DFT-r2SCAN predicts that C (Fd-3m) (in tension along [210], other stresses relaxed) has a spacing of the C-C neighbours stretched most by the load at 0% strain in tension of 1.541 Å, a spacing of the C-C neighbours stretched most by the load at 1% strain in tension of 1.549 Å, a spacing of the C-C neighbours stretched most by the load at 2.5% strain in tension of 1.562 Å, a spacing of the C-C neighbours stretched most by the load at 5% strain in tension of 1.585 Å, a spacing of the C-C neighbours stretched most by the load at 7.5% strain in tension of 1.609 Å and a spacing of the C-C neighbours stretched most by the load at 10% strain in tension of 1.635 Å.